Q: What does transition-state theory on rev-vdW-DF2//r2SCAN+rVV10 give for HfCl4 adsorbed on a full inhibitor layer of trimethoxy(phenyl)silane (bound by SiPh(OMe)3 + H* → SiC8H11O2* + CH4O; 2.1 per nm²), less one molecule per cell, on a-SiO2 (4.1 OH/nm²) (1.45 nm² cell) (remark: not checked against measurements; one patch of a glass that a learned potential made; the reference layer relaxed to a lower form; the slab has a lower form; with estimated vibrations)?
A: The Arrhenius parameter E_a of molecular desorption at 250 °C is 1.14 eV, the common logarithm of k_des in s⁻¹ for the molecularly adsorbed species leaving intact at 150 °C is 4.0, the common logarithm of k_des in s⁻¹ for the molecularly adsorbed species leaving intact at 250 °C is 6.6 and the common logarithm of k_des in s⁻¹ for the molecularly adsorbed species leaving intact at 350 °C is 8.4.

Q: What does transition-state theory on rev-vdW-DF2//r2SCAN+rVV10 give for tetrakis(ethylmethylamido)hafnium adsorbed on a full inhibitor layer of acetic acid (bound by AcOH + NH2* → C2H3O2* + NH3; 4.3 per nm²), less one molecule per cell, on amorphous Si3N4 with 4.3 NH2 and 4.3 NH per nm² (1.16 nm² cell) (remark: not checked against measurements; crowded by its periodic images; one patch of a glass that a learned potential made; the slab has a lower form; with estimated vibrations)?
A: The Arrhenius parameter E_a of molecular desorption at 250 °C is 0.97 eV, the common logarithm of k_des in s⁻¹ for the molecularly adsorbed species leaving intact at 150 °C is 10.7 and the common logarithm of k_des in s⁻¹ for the molecularly adsorbed species leaving intact at 250 °C is 12.9.

Task: estimate the transition-state theory on optB88-vdW//r2SCAN+rVV10 result for tricarbonyl(trimethylenemethane)ruthenium adsorbed on a full inhibitor layer of trichloro(propyl)silane (bound by Si(nPr)Cl3 → SiC3H7Cl* + 2 Cl*; 1.3 per nm²) on Ru (0001), bare (1.57 nm² cell) (remark: not checked against measurements; the inhibitors move aside, over an unknown barrier; with estimated vibrations).
Answer: Arrhenius parameter E_a of molecular desorption at 250 °C 1.19 eV, common logarithm of k_des in s⁻¹ for the molecularly adsorbed species leaving intact at 150 °C 4.0, common logarithm of k_des in s⁻¹ for the molecularly adsorbed species leaving intact at 250 °C 6.8 and common logarithm of k_des in s⁻¹ for the molecularly adsorbed species leaving intact at 350 °C 8.6

Q: What does transition-state theory on optB88-vdW//r2SCAN+rVV10 give for HCOOH adsorbed on a-Al2O3 (7.2 OH/nm²) (1.11 nm² cell) (remark: not checked against measurements; includes a surface proton's move; one patch of a glass that a learned potential made; the slab has a lower form)?
A: The Arrhenius parameter E_a of molecular desorption at 250 °C is 1.18 eV, the common logarithm of k_des in s⁻¹ for the molecularly adsorbed species leaving intact at 150 °C is 3.5, the common logarithm of k_des in s⁻¹ for the molecularly adsorbed species leaving intact at 250 °C is 6.2, the common logarithm of k_des in s⁻¹ for the molecularly adsorbed species leaving intact at 350 °C is 8.0 and the common logarithm of k_des in s⁻¹ for the molecularly adsorbed species leaving intact at 450 °C is 9.3.

Q: What does transition-state theory on r2SCAN+rVV10 give for MoCl5 adsorbed on a full inhibitor layer of butyltrihydroxysilane (bound by Si(nBu)(OH)3 → SiC4H11O3* + ½ H2; 5.4 per nm²), less one molecule per cell, on W (110), bare (1.48 nm² cell) (remark: not checked against measurements; each molecule is taken to wait as the bound ion; the adsorbed precursor is ionized, so this holds only at about one per cell; the reference layer relaxed to a lower form; with estimated vibrations)?
A: The Arrhenius parameter E_a of molecular desorption at 400 °C is 2.58 eV, the log10(A_des / s⁻¹) for molecular desorption at 400 °C is 16.8, the common logarithm of k_des in s⁻¹ for the molecularly adsorbed species leaving intact at 250 °C is -8.0, the common logarithm of k_des in s⁻¹ for the molecularly adsorbed species leaving intact at 400 °C is -2.5 and the common logarithm of k_des in s⁻¹ for the molecularly adsorbed species leaving intact at 550 °C is 1.0.

Q: What does transition-state theory on r2SCAN+rVV10 give for HfCl4 adsorbed on a full inhibitor layer of HCOOH (bound by HCOOH + OH* → CHO2* + H2O; 6.7 per nm²), less one molecule per cell, on a-HfO2 (6.7 OH/nm²) (1.19 nm² cell) (remark: not checked against measurements; one patch of a glass that a learned potential made; with estimated vibrations)?
A: The Arrhenius parameter E_a of molecular desorption at 250 °C is 1.31 eV, the log10(A_des / s⁻¹) for molecular desorption at 250 °C is 18.2, the common logarithm of k_des in s⁻¹ for the molecularly adsorbed species leaving intact at 150 °C is 2.6, the common logarithm of k_des in s⁻¹ for the molecularly adsorbed species leaving intact at 250 °C is 5.6 and the common logarithm of k_des in s⁻¹ for the molecularly adsorbed species leaving intact at 350 °C is 7.6.